Relaxed structures from a DFT study of these cases:
- a 2-atom Bi cluster on bare β-Mo2N(001)
- a single Bi adatom on bare β-Mo2N(001)
- a 3-atom Bi cluster on bare β-Mo2N(001)
- a 4-atom Bi cluster on bare β-Mo2N(001)
- a 5-atom Bi cluster on bare β-Mo2N(001)
- a 6-atom Bi cluster on bare β-Mo2N(001)

They can include metastable forms and reference structures, such as a clean host or a free molecule. Learned potentials proposed many of the starting structures, and made any amorphous part.

A slab (BiMo64N32), relaxed in PBEsol with the first 48 atoms held:
97
Lattice="12.0144 0 0 0 12.0144 0 0 0 24.9" pbc="T T F"
Mo 3.004 0 2
Mo 9.011 0 2
Mo 0 3.004 2
Mo 6.007 3.004 2
Mo 3.004 6.007 2
Mo 9.011 6.007 2
Mo 0 9.011 2
Mo 6.007 9.011 2
N 4.505 1.502 2.11
N 10.513 1.502 2.11
N 1.502 4.505 2.11
N 7.509 4.505 2.11
N 4.505 7.509 2.11
N 10.513 7.509 2.11
N 1.502 10.513 2.11
N 7.509 10.513 2.11
Mo 0 0 2.221
Mo 6.007 0 2.221
Mo 3.004 3.004 2.221
Mo 9.011 3.004 2.221
Mo 0 6.007 2.221
Mo 6.007 6.007 2.221
Mo 3.004 9.011 2.221
Mo 9.011 9.011 2.221
Mo 1.502 1.502 3.975
Mo 7.509 1.502 3.975
Mo 4.505 4.505 3.975
Mo 10.513 4.505 3.975
Mo 1.502 7.509 3.975
Mo 7.509 7.509 3.975
Mo 4.505 10.513 3.975
Mo 10.513 10.513 3.975
N 3.004 0 4.085
N 9.011 0 4.085
N 0 3.004 4.085
N 6.007 3.004 4.085
N 3.004 6.007 4.085
N 9.011 6.007 4.085
N 0 9.011 4.085
N 6.007 9.011 4.085
Mo 4.505 1.502 4.196
Mo 10.513 1.502 4.196
Mo 1.502 4.505 4.196
Mo 7.509 4.505 4.196
Mo 4.505 7.509 4.196
Mo 10.513 7.509 4.196
Mo 1.502 10.513 4.196
Mo 7.509 10.513 4.196
N 1.502 1.501 6.058
N 7.514 1.503 6.06
N 4.501 4.504 6.06
N 10.512 4.506 6.058
N 1.5 7.504 6.06
N 7.503 7.516 6.062
N 4.512 10.506 6.062
N 10.514 10.518 6.06
Mo 0.011 0.013 6.155
Mo 6.018 0 6.164
Mo 2.991 2.993 6.155
Mo 9.024 3.015 6.155
Mo 5.996 6.007 6.164
Mo 12.003 5.995 6.155
Mo 3.004 9 6.164
Mo 9.011 9.022 6.164
Mo 0 3.004 6.258
Mo 6.007 3.004 6.273
Mo 3.03 6.034 6.26
Mo 9 6.018 6.26
Mo 0 9.011 6.273
Mo 6.007 9.011 6.275
Mo 3.015 12.003 6.261
Mo 8.984 11.988 6.26
Mo 4.506 1.5 7.942
Mo 7.508 4.508 7.942
Mo 4.5 7.504 7.945
Mo 10.511 7.51 7.941
Mo 1.504 10.512 7.942
Mo 7.514 10.518 7.945
Mo 7.487 1.482 8.032
Mo 10.55 1.539 7.989
Mo 1.464 4.468 7.989
Mo 4.528 4.526 8.032
Mo 1.522 7.531 8.032
Mo 7.525 7.493 8.032
Mo 4.489 10.529 8.032
Mo 10.492 10.491 8.032
Mo 1.472 1.532 8.068
Mo 10.543 4.476 8.068
N 3.059 2.998 8.273
N 8.956 3.01 8.273
N 6.009 6.022 8.331
N 12.009 6.063 8.273
N 3.019 9.013 8.331
N 8.996 9.009 8.331
N 0.006 11.959 8.273
N 6.005 11.999 8.332
Bi 0 3.003 10.067

A slab (BiMo64N32, net moment 0.1 μB), relaxed in r2SCAN+rVV10 with the first 48 atoms held:
97
Lattice="12.0144 0 0 0 12.0144 0 0 0 24.9" pbc="T T F"
Mo 3.004 0 2
Mo 9.011 0 2
Mo 0 3.004 2
Mo 6.007 3.004 2
Mo 3.004 6.007 2
Mo 9.011 6.007 2
Mo 0 9.011 2
Mo 6.007 9.011 2
N 4.505 1.502 2.11
N 10.513 1.502 2.11
N 1.502 4.505 2.11
N 7.509 4.505 2.11
N 4.505 7.509 2.11
N 10.513 7.509 2.11
N 1.502 10.513 2.11
N 7.509 10.513 2.11
Mo 0 0 2.221
Mo 6.007 0 2.221
Mo 3.004 3.004 2.221
Mo 9.011 3.004 2.221
Mo 0 6.007 2.221
Mo 6.007 6.007 2.221
Mo 3.004 9.011 2.221
Mo 9.011 9.011 2.221
Mo 1.502 1.502 3.975
Mo 7.509 1.502 3.975
Mo 4.505 4.505 3.975
Mo 10.513 4.505 3.975
Mo 1.502 7.509 3.975
Mo 7.509 7.509 3.975
Mo 4.505 10.513 3.975
Mo 10.513 10.513 3.975
N 3.004 0 4.085
N 9.011 0 4.085
N 0 3.004 4.085
N 6.007 3.004 4.085
N 3.004 6.007 4.085
N 9.011 6.007 4.085
N 0 9.011 4.085
N 6.007 9.011 4.085
Mo 4.505 1.502 4.196
Mo 10.513 1.502 4.196
Mo 1.502 4.505 4.196
Mo 7.509 4.505 4.196
Mo 4.505 7.509 4.196
Mo 10.513 7.509 4.196
Mo 1.502 10.513 4.196
Mo 7.509 10.513 4.196
N 1.502 1.498 6.068
N 7.514 1.503 6.074
N 4.496 4.5 6.075
N 10.509 4.505 6.068
N 1.496 7.5 6.074
N 7.5 7.514 6.079
N 4.51 10.504 6.079
N 10.514 10.518 6.074
Mo 0.012 0.017 6.168
Mo 6.021 0.001 6.186
Mo 2.986 2.991 6.168
Mo 9.028 3.016 6.168
Mo 5.993 6.007 6.185
Mo 12.002 5.99 6.168
Mo 3.003 8.996 6.185
Mo 9.012 9.025 6.186
Mo 6.005 3.002 6.304
Mo 12.013 3.002 6.291
Mo 3.033 6.037 6.291
Mo 8.998 6.017 6.291
Mo 6.005 9.008 6.309
Mo 12.013 9.009 6.303
Mo 3.014 12.001 6.291
Mo 8.978 11.982 6.292
Mo 4.503 1.502 7.96
Mo 10.547 1.536 8.018
Mo 1.466 4.469 8.017
Mo 7.51 4.502 7.96
Mo 4.5 7.504 7.963
Mo 10.513 7.506 7.96
Mo 1.498 10.514 7.96
Mo 7.511 10.515 7.962
Mo 1.462 1.541 8.096
Mo 7.476 1.469 8.062
Mo 4.538 4.537 8.062
Mo 10.551 4.466 8.096
Mo 1.534 7.542 8.062
Mo 7.531 7.486 8.064
Mo 4.482 10.534 8.064
Mo 10.48 10.48 8.062
N 3.065 3.002 8.301
N 8.949 3.004 8.301
N 12.013 6.069 8.3
N 0 11.952 8.301
N 6.015 6.027 8.383
N 3.023 9.018 8.383
N 8.99 9.002 8.383
N 5.999 11.994 8.383
Bi 0 3.004 10.116

A slab (BiMo64N32), relaxed in RPBE with the first 48 atoms held:
97
Lattice="12.0144 0 0 0 12.0144 0 0 0 24.9" pbc="T T F"
Mo 3.004 0 2
Mo 9.011 0 2
Mo 0 3.004 2
Mo 6.007 3.004 2
Mo 3.004 6.007 2
Mo 9.011 6.007 2
Mo 0 9.011 2
Mo 6.007 9.011 2
N 4.505 1.502 2.11
N 10.513 1.502 2.11
N 1.502 4.505 2.11
N 7.509 4.505 2.11
N 4.505 7.509 2.11
N 10.513 7.509 2.11
N 1.502 10.513 2.11
N 7.509 10.513 2.11
Mo 0 0 2.221
Mo 6.007 0 2.221
Mo 3.004 3.004 2.221
Mo 9.011 3.004 2.221
Mo 0 6.007 2.221
Mo 6.007 6.007 2.221
Mo 3.004 9.011 2.221
Mo 9.011 9.011 2.221
Mo 1.502 1.502 3.975
Mo 7.509 1.502 3.975
Mo 4.505 4.505 3.975
Mo 10.513 4.505 3.975
Mo 1.502 7.509 3.975
Mo 7.509 7.509 3.975
Mo 4.505 10.513 3.975
Mo 10.513 10.513 3.975
N 3.004 0 4.085
N 9.011 0 4.085
N 0 3.004 4.085
N 6.007 3.004 4.085
N 3.004 6.007 4.085
N 9.011 6.007 4.085
N 0 9.011 4.085
N 6.007 9.011 4.085
Mo 4.505 1.502 4.196
Mo 10.513 1.502 4.196
Mo 1.502 4.505 4.196
Mo 7.509 4.505 4.196
Mo 4.505 7.509 4.196
Mo 10.513 7.509 4.196
Mo 1.502 10.513 4.196
Mo 7.509 10.513 4.196
N 1.501 1.502 6.126
N 7.514 1.505 6.127
N 4.5 4.503 6.128
N 10.513 4.505 6.126
N 1.499 7.504 6.128
N 7.504 7.514 6.13
N 4.511 10.507 6.13
N 10.516 10.518 6.127
Mo 0.011 0.017 6.252
Mo 6.018 0 6.253
Mo 0 3.004 6.347
Mo 2.987 2.993 6.252
Mo 9.028 3.014 6.252
Mo 3.03 6.034 6.344
Mo 5.996 6.007 6.253
Mo 9 6.018 6.346
Mo 12.004 5.99 6.252
Mo 3.003 9 6.253
Mo 9.011 9.022 6.253
Mo 3.014 12.004 6.346
Mo 8.985 11.988 6.344
Mo 6.007 3.004 6.359
Mo 0 9.011 6.358
Mo 6.007 9.011 6.361
Mo 4.505 1.498 8.06
Mo 7.487 1.478 8.138
Mo 10.551 1.54 8.124
Mo 1.464 4.467 8.123
Mo 4.527 4.529 8.138
Mo 7.509 4.509 8.06
Mo 1.525 7.531 8.138
Mo 4.5 7.504 8.062
Mo 7.525 7.493 8.139
Mo 10.509 7.509 8.06
Mo 1.505 10.513 8.06
Mo 4.49 10.528 8.139
Mo 7.514 10.518 8.062
Mo 10.489 10.491 8.138
Mo 1.464 1.54 8.185
Mo 10.55 4.468 8.185
N 3.065 3 8.424
N 8.95 3.007 8.424
N 12.011 6.069 8.424
N 0.004 11.953 8.424
N 6.01 6.024 8.488
N 3.021 9.013 8.488
N 8.994 9.008 8.488
N 6.005 11.997 8.488
Bi -0.001 3.002 10.282

A slab (Bi2Mo64N32), relaxed in PBEsol with the first 48 atoms held:
98
Lattice="12.0144 0 0 0 12.0144 0 0 0 24.9" pbc="T T F"
Mo 3.004 0 2
Mo 9.011 0 2
Mo 0 3.004 2
Mo 6.007 3.004 2
Mo 3.004 6.007 2
Mo 9.011 6.007 2
Mo 0 9.011 2
Mo 6.007 9.011 2
N 4.505 1.502 2.11
N 10.513 1.502 2.11
N 1.502 4.505 2.11
N 7.509 4.505 2.11
N 4.505 7.509 2.11
N 10.513 7.509 2.11
N 1.502 10.513 2.11
N 7.509 10.513 2.11
Mo 0 0 2.221
Mo 6.007 0 2.221
Mo 3.004 3.004 2.221
Mo 9.011 3.004 2.221
Mo 0 6.007 2.221
Mo 6.007 6.007 2.221
Mo 3.004 9.011 2.221
Mo 9.011 9.011 2.221
Mo 1.502 1.502 3.975
Mo 7.509 1.502 3.975
Mo 4.505 4.505 3.975
Mo 10.513 4.505 3.975
Mo 1.502 7.509 3.975
Mo 7.509 7.509 3.975
Mo 4.505 10.513 3.975
Mo 10.513 10.513 3.975
N 3.004 0 4.085
N 9.011 0 4.085
N 0 3.004 4.085
N 6.007 3.004 4.085
N 3.004 6.007 4.085
N 9.011 6.007 4.085
N 0 9.011 4.085
N 6.007 9.011 4.085
Mo 4.505 1.502 4.196
Mo 10.513 1.502 4.196
Mo 1.502 4.505 4.196
Mo 7.509 4.505 4.196
Mo 4.505 7.509 4.196
Mo 10.513 7.509 4.196
Mo 1.502 10.513 4.196
Mo 7.509 10.513 4.196
Mo 12.01 0.009 5.921
N 1.505 1.505 6.049
N 7.505 1.498 6.067
N 4.5 4.506 6.064
N 10.513 4.498 6.059
N 1.509 7.5 6.061
N 7.517 7.518 6.066
N 4.509 10.511 6.06
N 10.524 10.514 6.053
Mo 6.019 0.011 6.172
Mo 2.981 2.987 6.191
Mo 8.994 2.995 6.163
Mo 0.003 5.999 6.171
Mo 6.003 6.017 6.157
Mo 3.019 9.003 6.159
Mo 9.029 9.033 6.182
Mo 3.011 0.017 6.274
Mo 0.035 3.032 6.263
Mo 5.993 3.003 6.266
Mo 3.004 6.009 6.278
Mo 9.018 6.008 6.272
Mo 0 9.001 6.256
Mo 5.984 8.989 6.269
Mo 9.01 12.005 6.258
Mo 7.5 4.524 7.944
Mo 10.524 7.489 7.941
Mo 1.475 10.539 7.948
N 12.001 12.011 7.899
Mo 4.512 1.504 7.961
Mo 10.503 1.468 7.968
Mo 1.499 4.514 7.954
Mo 4.52 4.492 8.034
Mo 10.527 4.517 8.029
Mo 1.496 7.541 8.028
Mo 4.516 7.512 7.953
Mo 7.494 7.485 8.036
Mo 4.472 10.494 8.03
Mo 7.539 10.563 7.993
Mo 7.58 1.477 8.072
Mo 1.547 1.554 8.077
Mo 10.418 10.454 8.079
N 5.958 0.011 8.292
N 8.991 3.08 8.282
N 0.018 6.012 8.333
N 5.989 6.004 8.334
N 8.979 8.928 8.32
N 3.013 8.991 8.319
N 3.022 3.037 8.37
Bi 9.087 0.025 10.137
Bi 0.39 11.982 10.362

A slab (Bi2Mo64N32), relaxed in PBEsol with the first 48 atoms held:
98
Lattice="12.0144 0 0 0 12.0144 0 0 0 24.9" pbc="T T F"
Mo 3.004 0 2
Mo 9.011 0 2
Mo 0 3.004 2
Mo 6.007 3.004 2
Mo 3.004 6.007 2
Mo 9.011 6.007 2
Mo 0 9.011 2
Mo 6.007 9.011 2
N 4.505 1.502 2.11
N 10.513 1.502 2.11
N 1.502 4.505 2.11
N 7.509 4.505 2.11
N 4.505 7.509 2.11
N 10.513 7.509 2.11
N 1.502 10.513 2.11
N 7.509 10.513 2.11
Mo 0 0 2.221
Mo 6.007 0 2.221
Mo 3.004 3.004 2.221
Mo 9.011 3.004 2.221
Mo 0 6.007 2.221
Mo 6.007 6.007 2.221
Mo 3.004 9.011 2.221
Mo 9.011 9.011 2.221
Mo 1.502 1.502 3.975
Mo 7.509 1.502 3.975
Mo 4.505 4.505 3.975
Mo 10.513 4.505 3.975
Mo 1.502 7.509 3.975
Mo 7.509 7.509 3.975
Mo 4.505 10.513 3.975
Mo 10.513 10.513 3.975
N 3.004 0 4.085
N 9.011 0 4.085
N 0 3.004 4.085
N 6.007 3.004 4.085
N 3.004 6.007 4.085
N 9.011 6.007 4.085
N 0 9.011 4.085
N 6.007 9.011 4.085
Mo 4.505 1.502 4.196
Mo 10.513 1.502 4.196
Mo 1.502 4.505 4.196
Mo 7.509 4.505 4.196
Mo 4.505 7.509 4.196
Mo 10.513 7.509 4.196
Mo 1.502 10.513 4.196
Mo 7.509 10.513 4.196
Mo 2.994 3.009 5.928
N 1.498 1.498 6.049
N 7.518 1.494 6.06
N 4.505 4.495 6.053
N 10.519 4.505 6.06
N 1.505 7.513 6.07
N 7.499 7.501 6.067
N 4.507 10.508 6.059
N 10.512 10.518 6.065
Mo 0.015 0.023 6.19
Mo 9.018 3 6.169
Mo 0.007 6.024 6.165
Mo 5.984 5.989 6.182
Mo 2.995 8.999 6.173
Mo 9.001 9.015 6.157
Mo 6.016 11.998 6.157
Mo 9.009 0 6.277
Mo 6.019 3.006 6.255
Mo 11.987 2.969 6.263
Mo 3.011 6.007 6.258
Mo 9.01 6.001 6.271
Mo 0.001 9.025 6.266
Mo 6.03 9.036 6.268
Mo 2.986 12.007 6.272
Mo 10.504 1.506 7.949
N 3.005 3.019 7.908
Mo 7.527 4.494 7.936
Mo 10.496 7.518 7.941
Mo 4.478 1.525 7.95
Mo 7.476 1.511 8.027
Mo 1.534 4.519 7.969
Mo 10.503 4.492 8.03
Mo 4.454 7.478 7.994
Mo 7.533 7.525 8.037
Mo 1.499 10.505 7.956
Mo 4.521 10.547 8.03
Mo 7.504 10.503 7.95
Mo 10.527 10.499 8.034
Mo 1.448 1.452 8.079
Mo 4.565 4.602 8.079
Mo 1.525 7.437 8.074
N 9.006 2.987 8.334
N 6.089 6.041 8.322
N 11.938 6.026 8.288
N 9.014 9.03 8.336
N 2.992 9.06 8.295
N 6.027 12.006 8.319
N 11.98 11.996 8.372
Bi 2.98 5.926 10.136
Bi 3.044 2.567 10.36

A slab (Bi2Mo64N32), relaxed in PBEsol with the first 48 atoms held:
98
Lattice="12.0144 0 0 0 12.0144 0 0 0 24.9" pbc="T T F"
Mo 3.004 0 2
Mo 9.011 0 2
Mo 0 3.004 2
Mo 6.007 3.004 2
Mo 3.004 6.007 2
Mo 9.011 6.007 2
Mo 0 9.011 2
Mo 6.007 9.011 2
N 4.505 1.502 2.11
N 10.513 1.502 2.11
N 1.502 4.505 2.11
N 7.509 4.505 2.11
N 4.505 7.509 2.11
N 10.513 7.509 2.11
N 1.502 10.513 2.11
N 7.509 10.513 2.11
Mo 0 0 2.221
Mo 6.007 0 2.221
Mo 3.004 3.004 2.221
Mo 9.011 3.004 2.221
Mo 0 6.007 2.221
Mo 6.007 6.007 2.221
Mo 3.004 9.011 2.221
Mo 9.011 9.011 2.221
Mo 1.502 1.502 3.975
Mo 7.509 1.502 3.975
Mo 4.505 4.505 3.975
Mo 10.513 4.505 3.975
Mo 1.502 7.509 3.975
Mo 7.509 7.509 3.975
Mo 4.505 10.513 3.975
Mo 10.513 10.513 3.975
N 3.004 0 4.085
N 9.011 0 4.085
N 0 3.004 4.085
N 6.007 3.004 4.085
N 3.004 6.007 4.085
N 9.011 6.007 4.085
N 0 9.011 4.085
N 6.007 9.011 4.085
Mo 4.505 1.502 4.196
Mo 10.513 1.502 4.196
Mo 1.502 4.505 4.196
Mo 7.509 4.505 4.196
Mo 4.505 7.509 4.196
Mo 10.513 7.509 4.196
Mo 1.502 10.513 4.196
Mo 7.509 10.513 4.196
Mo 6.007 0.001 5.899
N 1.503 1.502 6.063
N 7.51 1.502 6.053
N 4.506 4.505 6.063
N 10.508 4.5 6.07
N 1.507 7.514 6.07
N 7.509 7.51 6.062
N 4.505 10.512 6.053
N 10.512 10.513 6.062
Mo 0 0.001 6.166
Mo 3.004 3.003 6.173
Mo 8.995 2.987 6.196
Mo 0 6.008 6.159
Mo 6.007 6.007 6.166
Mo 3.021 9.027 6.195
Mo 9.012 9.01 6.171
Mo 9.017 0.011 6.271
Mo 6.017 3.009 6.271
Mo 12.013 3 6.277
Mo 3.007 6.008 6.276
Mo 9.009 6.007 6.276
Mo 0 9.012 6.276
Mo 5.996 9.005 6.271
Mo 2.998 12.005 6.272
N 6.006 0.002 7.865
Mo 4.528 1.479 7.947
Mo 1.498 4.51 7.949
Mo 10.517 7.505 7.949
Mo 7.485 10.537 7.948
Mo 1.512 1.509 8.035
Mo 10.526 1.503 7.952
Mo 4.498 4.496 8.035
Mo 7.509 4.518 7.952
Mo 10.516 4.508 8.043
Mo 1.499 7.506 8.043
Mo 4.505 7.496 7.952
Mo 7.517 7.519 8.034
Mo 1.49 10.512 7.952
Mo 10.503 10.504 8.034
Mo 7.546 1.537 8.063
Mo 4.47 10.476 8.064
N 0 0 8.317
N 2.995 3.012 8.321
N 0 6.007 8.322
N 6.007 6.007 8.317
N 9.02 9.002 8.319
N 9.031 3.024 8.357
N 2.983 8.991 8.357
Bi 6.036 11.976 10.424
Bi 6.12 11.855 13.211

A slab (Bi2Mo64N32, net moment 1.7 μB), relaxed in PBEsol with the first 48 atoms held:
98
Lattice="12.0144 0 0 0 12.0144 0 0 0 24.9" pbc="T T F"
Mo 3.004 0 2
Mo 9.011 0 2
Mo 0 3.004 2
Mo 6.007 3.004 2
Mo 3.004 6.007 2
Mo 9.011 6.007 2
Mo 0 9.011 2
Mo 6.007 9.011 2
N 4.505 1.502 2.11
N 10.513 1.502 2.11
N 1.502 4.505 2.11
N 7.509 4.505 2.11
N 4.505 7.509 2.11
N 10.513 7.509 2.11
N 1.502 10.513 2.11
N 7.509 10.513 2.11
Mo 0 0 2.221
Mo 6.007 0 2.221
Mo 3.004 3.004 2.221
Mo 9.011 3.004 2.221
Mo 0 6.007 2.221
Mo 6.007 6.007 2.221
Mo 3.004 9.011 2.221
Mo 9.011 9.011 2.221
Mo 1.502 1.502 3.975
Mo 7.509 1.502 3.975
Mo 4.505 4.505 3.975
Mo 10.513 4.505 3.975
Mo 1.502 7.509 3.975
Mo 7.509 7.509 3.975
Mo 4.505 10.513 3.975
Mo 10.513 10.513 3.975
N 3.004 0 4.085
N 9.011 0 4.085
N 0 3.004 4.085
N 6.007 3.004 4.085
N 3.004 6.007 4.085
N 9.011 6.007 4.085
N 0 9.011 4.085
N 6.007 9.011 4.085
Mo 4.505 1.502 4.196
Mo 10.513 1.502 4.196
Mo 1.502 4.505 4.196
Mo 7.509 4.505 4.196
Mo 4.505 7.509 4.196
Mo 10.513 7.509 4.196
Mo 1.502 10.513 4.196
Mo 7.509 10.513 4.196
Mo 6.007 0 5.887
N 1.502 1.501 6.064
N 7.508 1.501 6.053
N 4.506 4.505 6.064
N 10.507 4.5 6.073
N 1.507 7.514 6.073
N 7.509 7.509 6.064
N 4.506 10.513 6.053
N 10.512 10.513 6.064
Mo 0 0 6.17
Mo 3.004 3.003 6.171
Mo 8.991 2.984 6.2
Mo 0 6.007 6.163
Mo 6.007 6.007 6.17
Mo 3.023 9.03 6.199
Mo 9.012 9.01 6.168
Mo 9.011 0.006 6.273
Mo 6.013 3.004 6.274
Mo 12.011 2.999 6.278
Mo 3.009 6.011 6.278
Mo 9.007 6.004 6.278
Mo 0.003 9.015 6.278
Mo 6.001 9.01 6.273
Mo 3.004 12.009 6.274
N 6.005 0.003 7.847
Mo 4.525 1.482 7.947
Mo 10.526 1.502 7.947
Mo 1.498 4.509 7.947
Mo 7.509 4.518 7.947
Mo 4.505 7.496 7.947
Mo 10.516 7.506 7.947
Mo 1.489 10.512 7.947
Mo 7.488 10.534 7.947
Mo 1.508 1.509 8.035
Mo 4.498 4.499 8.035
Mo 10.518 4.51 8.044
Mo 1.498 7.504 8.044
Mo 7.517 7.516 8.034
Mo 10.506 10.505 8.034
Mo 7.548 1.539 8.068
Mo 4.468 10.474 8.068
N 0 0 8.327
N 2.994 3.014 8.323
N 0 6.007 8.331
N 6.008 6.008 8.327
N 9.021 9.001 8.32
N 9.033 3.026 8.365
N 2.982 8.989 8.365
Bi 6.038 11.977 10.362
Bi 6.144 11.849 13.244

A slab (Bi2Mo64N32, net moment 0.1 μB), relaxed in r2SCAN+rVV10 with the first 48 atoms held:
98
Lattice="12.0144 0 0 0 12.0144 0 0 0 24.9" pbc="T T F"
Mo 3.004 0 2
Mo 9.011 0 2
Mo 0 3.004 2
Mo 6.007 3.004 2
Mo 3.004 6.007 2
Mo 9.011 6.007 2
Mo 0 9.011 2
Mo 6.007 9.011 2
N 4.505 1.502 2.11
N 10.513 1.502 2.11
N 1.502 4.505 2.11
N 7.509 4.505 2.11
N 4.505 7.509 2.11
N 10.513 7.509 2.11
N 1.502 10.513 2.11
N 7.509 10.513 2.11
Mo 0 0 2.221
Mo 6.007 0 2.221
Mo 3.004 3.004 2.221
Mo 9.011 3.004 2.221
Mo 0 6.007 2.221
Mo 6.007 6.007 2.221
Mo 3.004 9.011 2.221
Mo 9.011 9.011 2.221
Mo 1.502 1.502 3.975
Mo 7.509 1.502 3.975
Mo 4.505 4.505 3.975
Mo 10.513 4.505 3.975
Mo 1.502 7.509 3.975
Mo 7.509 7.509 3.975
Mo 4.505 10.513 3.975
Mo 10.513 10.513 3.975
N 3.004 0 4.085
N 9.011 0 4.085
N 0 3.004 4.085
N 6.007 3.004 4.085
N 3.004 6.007 4.085
N 9.011 6.007 4.085
N 0 9.011 4.085
N 6.007 9.011 4.085
Mo 4.505 1.502 4.196
Mo 10.513 1.502 4.196
Mo 1.502 4.505 4.196
Mo 7.509 4.505 4.196
Mo 4.505 7.509 4.196
Mo 10.513 7.509 4.196
Mo 1.502 10.513 4.196
Mo 7.509 10.513 4.196
Mo 12.009 0.006 5.898
N 1.499 1.499 6.07
N 7.501 1.495 6.084
N 4.5 4.506 6.081
N 10.507 4.494 6.073
N 1.507 7.496 6.076
N 7.521 7.525 6.085
N 4.507 10.511 6.075
N 10.533 10.519 6.071
Mo 6.021 0.009 6.194
Mo 2.979 2.991 6.207
Mo 8.992 2.992 6.181
Mo 0.003 5.998 6.188
Mo 6.003 6.022 6.178
Mo 3.021 9.004 6.178
Mo 9.033 9.042 6.207
Mo 3.003 0.013 6.31
Mo 0.043 3.038 6.293
Mo 5.99 3.001 6.299
Mo 3.002 6.009 6.312
Mo 9.017 6.008 6.301
Mo 0.002 9.002 6.287
Mo 5.977 8.985 6.302
Mo 9.005 12.001 6.288
N 11.992 12.007 7.899
Mo 4.513 1.499 7.981
Mo 10.514 1.461 7.985
Mo 1.497 4.514 7.973
Mo 7.5 4.522 7.962
Mo 4.513 7.511 7.975
Mo 10.519 7.487 7.958
Mo 1.462 10.563 7.976
Mo 7.533 10.566 8.021
Mo 7.602 1.47 8.106
Mo 1.558 1.572 8.119
Mo 4.523 4.481 8.065
Mo 10.535 4.518 8.057
Mo 7.479 7.466 8.068
Mo 1.49 7.556 8.058
Mo 10.387 10.433 8.106
Mo 4.463 10.48 8.062
N 5.953 0.009 8.332
N 8.994 3.089 8.319
N 3.028 3.045 8.424
N 0.021 6.018 8.379
N 5.976 5.994 8.387
N 8.953 8.908 8.368
N 3.008 8.989 8.366
Bi 9.15 0.035 10.182
Bi 0.529 0.048 10.422

A slab (Bi2Mo64N32), relaxed in RPBE with the first 48 atoms held:
98
Lattice="12.0144 0 0 0 12.0144 0 0 0 24.9" pbc="T T F"
Mo 3.004 0 2
Mo 9.011 0 2
Mo 0 3.004 2
Mo 6.007 3.004 2
Mo 3.004 6.007 2
Mo 9.011 6.007 2
Mo 0 9.011 2
Mo 6.007 9.011 2
N 4.505 1.502 2.11
N 10.513 1.502 2.11
N 1.502 4.505 2.11
N 7.509 4.505 2.11
N 4.505 7.509 2.11
N 10.513 7.509 2.11
N 1.502 10.513 2.11
N 7.509 10.513 2.11
Mo 0 0 2.221
Mo 6.007 0 2.221
Mo 3.004 3.004 2.221
Mo 9.011 3.004 2.221
Mo 0 6.007 2.221
Mo 6.007 6.007 2.221
Mo 3.004 9.011 2.221
Mo 9.011 9.011 2.221
Mo 1.502 1.502 3.975
Mo 7.509 1.502 3.975
Mo 4.505 4.505 3.975
Mo 10.513 4.505 3.975
Mo 1.502 7.509 3.975
Mo 7.509 7.509 3.975
Mo 4.505 10.513 3.975
Mo 10.513 10.513 3.975
N 3.004 0 4.085
N 9.011 0 4.085
N 0 3.004 4.085
N 6.007 3.004 4.085
N 3.004 6.007 4.085
N 9.011 6.007 4.085
N 0 9.011 4.085
N 6.007 9.011 4.085
Mo 4.505 1.502 4.196
Mo 10.513 1.502 4.196
Mo 1.502 4.505 4.196
Mo 7.509 4.505 4.196
Mo 4.505 7.509 4.196
Mo 10.513 7.509 4.196
Mo 1.502 10.513 4.196
Mo 7.509 10.513 4.196
Mo 12.01 0.008 5.993
N 1.506 1.505 6.104
N 7.505 1.498 6.142
N 4.5 4.503 6.135
N 10.511 4.499 6.126
N 1.51 7.501 6.128
N 7.518 7.521 6.139
N 4.512 10.514 6.13
N 10.521 10.511 6.109
Mo 6.003 6.017 6.25
Mo 3.018 9.007 6.249
Mo 6.025 0.009 6.28
Mo 0.031 3.031 6.344
Mo 2.979 2.985 6.278
Mo 8.995 2.99 6.261
Mo 0.003 6 6.258
Mo 0.003 9.004 6.339
Mo 9.028 9.041 6.278
Mo 9.013 12.01 6.343
Mo 3.006 0.01 6.361
Mo 5.993 3.001 6.358
Mo 3.004 6.006 6.364
Mo 9.017 6.011 6.356
Mo 5.984 8.989 6.354
N 11.999 12.005 8.004
Mo 4.51 1.502 8.08
Mo 10.508 1.471 8.094
Mo 1.496 4.512 8.067
Mo 4.521 4.493 8.142
Mo 7.499 4.521 8.063
Mo 10.53 4.52 8.132
Mo 1.495 7.541 8.133
Mo 4.515 7.513 8.07
Mo 7.486 7.48 8.146
Mo 10.523 7.493 8.055
Mo 1.472 10.544 8.073
Mo 4.474 10.492 8.139
Mo 7.541 10.56 8.125
Mo 7.589 1.466 8.193
Mo 1.538 1.551 8.188
Mo 10.415 10.465 8.186
N 8.995 3.085 8.434
N 5.956 0.008 8.457
N 3.021 3.037 8.519
N 0.019 6.015 8.487
N 5.985 6.001 8.499
N 8.975 8.923 8.469
N 3.012 8.99 8.474
Bi 9.141 0.029 10.359
Bi 0.47 0.037 10.589
